DFT results

r²SCAN+rVV10 gives a two-dimensional crystal of Hf₂Pt₃S₇Se₃ (space group Cm, #8) (layer count 2) (remark: doubtful) an ionisation energy of 5.71 eV.
GGA-PBEsol gives Sr₂NiZn₂P₃ (space group P6₃/mmc, #194) a D(E) averaged from about 0.4 eV below to about 0.4 eV above EF of 0.372 states/eV per atom and a maximum local spin moment of 0.000 Bohr magnetons.